DFT results

Formula; Case; Functional; Remark; Quadrupole coupling C_Q of ¹⁷O [MHz]
amorphous indium gallium zinc oxide with an atomic ratio of In:Ga:Zn = 2:1:2; "O atom (bonded to 1 Ga and 3 Zn; 3.50 Å from the defect) at interstitial H (charge +1; as a hydroxyl; nearest metals Zn at 2.5 Å, Zn at 2.6 Å, In at 2.8 Å, In at 2.8 Å and In at 3.2 Å)"; HSE06 on r2SCAN geometries; "such values missed their lab check; a learned potential made the glass; includes a lasting rearrangement of the glass"; 3.99
non-crystalline In-Ga oxide of metal composition In:Ga = 1:5; O atom (bonded to 1 In and 3 Ga at 1.91 to 2.55 Å), sample 5, generated by quenching, no defect introduced; LAK on r2SCAN geometries; "such values missed their lab check; a learned potential made the glass"; 2.44